First-principles data

CdHgZn2Te2Se2 (P2) by DFT (PBEsol) (remark: doubtful: the gap is so narrow that the bands may be inverted) -> hole mass (harmonic mean over directions) 0.068 m_e
Nb5Cu (Cmmm), on the lattice of V5Cu by SG4 -> density of states within about 0.2 eV of the Fermi level 0.777 states/eV per atom
BaGeSrTe5 (P1) by DFT (PBEsol) -> density of states within about 0.4 eV of the Fermi level 0.178 states/eV per atom, highest zone-centre vibration of the computed cell 193.7 cm⁻¹, energy of mixing from Ba2GeTe5 and Sr2GeTe5 in the Cm structure 3.847 meV/atom
Pd2PtV (P4/mmm) by MACE-MPA-0 (machine-learned potential) -> lowest optical phonon at the zone centre (negative if imaginary) 114.3 cm⁻¹